Compound; Space group; experiment; Functional; Remark; E_f [eV/atom]
Rb2WF4Cl2; P4/mmm; -; DFT (PBEsol); doubtful: it includes the strain energy of another functional's geometry; -1.8
K2NiF4-type Cs2AgF4; I4/mmm; -; DFT (PBEsol); doubtful: it includes the strain energy of another functional's geometry; -2.1
β-manganese dioxide; -; formation enthalpy -520.03 kJ/mol (pyrolusite, 298 K); DFT-LDA; "not the ground state; doubtful"; -1.9
SrTi2HfO6; R32; -; DFT (PBE); -; -2.9